Q: What does r2SCAN ΔSCF give for the Cl-Ta pair (Cl_S–Ta_W) in 2H-tungsten disulfide (P6₃/mmc) (2H polytype, at the measured lattice, charge 0, atom: Ta with 5 S at 2.42 to 2.43 Å and 1 Cl at 2.50 Å, part of the defect) (remark: such values missed their lab check, which had only other elements; the frozen core may make Ta's shifts 10 to 20% too large)?
A: The Ta 4f core-level shift with respect to Ta_W in the -1 charge state is 0.72 eV, the initial-state contribution to the Ta 4f core-level shift relative to substitutional Ta on the W site in charge state -1 is 0.75 eV and the Ta 4f XPS shift due to final-state effects (referenced to tantalum substituting for tungsten in the -1 charge state) is -0.03 eV.